Calculated properties

CaSr₃SO₃ (Amm2, no. 38) / r2SCAN+D3(BJ)-ATM (remark: doubtful: the cell and its end members may not have kept one structure) / ΔE_mix vs. Cmmm Sr₃CaO₄ and Cmmm Sr₃CaS₄: 124.7 meV per atom
Sr3CaS2O2 (Cmmm) / HSE06 hybrid DFT (remark: doubtful: it includes the strain energy of another functional's geometry) / ΔE_mix vs. Cmmm Sr₃CaO₄ and Cmmm Sr₃CaS₄: 281.4 meV per atom